Sr4Bi2O [I4mm], (1 0 0) facet, slab thickness = 9.9 Å by r2SCAN => mean distance to the nearest neighbour 2.823 Å, distance between the film's outermost nuclei 7.994 Å, shortest distance between two atoms 2.441 Å
Ba4Sr3Ca2 [C2/m], (0 1 0) facet, slab thickness = 13.3 Å by r2SCAN => mean distance to the nearest neighbour 4.035 Å, distance between the film's outermost nuclei 10.37 Å, shortest distance between two atoms 3.907 Å
LaPdAuGe2, (100) film, thickness t ≈ 9 Å (ordered-cell indices), Cu substitution at the outermost Au sites by PBEsol => mean distance to the nearest neighbour 2.609 Å, height between the outermost atoms 6.792 Å, distance from a replaced site to the nearest atom of the rest of the film 2.458 Å
In2Al2PAs3 [P3m1], (11-20) facet, slab thickness = 8.2 Å by HSE06 => mean distance to the nearest neighbour 2.460 Å, distance between the film's outermost nuclei 7.070 Å, shortest distance between two atoms 2.287 Å
CaIrO3 [R-3], (0001) surface, 4.8 Å film by r2SCAN => mean distance to the nearest neighbour 2.048 Å, distance between the film's outermost nuclei 3.520 Å, shortest distance between two atoms 2.019 Å
UAuSn [P63/mmc], (11-20) surface, 10.0 Å film by PBEsol => mean distance to the nearest neighbour 2.867 Å, distance between the film's outermost nuclei 7.810 Å, shortest distance between two atoms 2.833 Å
Ba3Mg2 [P4/mmm], (101) surface, 4.2 Å film by r2SCAN => mean distance to the nearest neighbour 3.547 Å, distance between the film's outermost nuclei 3.429 Å, shortest distance between two atoms 3.095 Å
Sr2AlGeP [P21/m], (010) surface, 16.9 Å film by HSE06 => mean distance to the nearest neighbour 2.601 Å, distance between the film's outermost nuclei 15.00 Å, shortest distance between two atoms 2.270 Å
Ti4GaC2Se [P-6m2], (11-20) surface, 4.7 Å film by r2SCAN => mean distance to the nearest neighbour 2.192 Å, distance between the film's outermost nuclei 4.394 Å, shortest distance between two atoms 2.022 Å
In2Te [P-3m1], (0001) surface, 16.6 Å film by r2SCAN => mean distance to the nearest neighbour 3.137 Å, distance between the film's outermost nuclei 14.58 Å, shortest distance between two atoms 3.128 Å
PdAu3In3Sn3 [P3m1], (11-20) surface, 6.7 Å film by r2SCAN => mean distance to the nearest neighbour 2.748 Å, distance between the film's outermost nuclei 4.948 Å, shortest distance between two atoms 2.639 Å
NbSn2S4Se2 [C2/m], sheet, 2 monolayers by r2SCAN+D3(BJ) => mean distance to the nearest neighbour 2.541 Å, height between the outermost atoms 9.117 Å, mean spacing of the layers 5.975 Å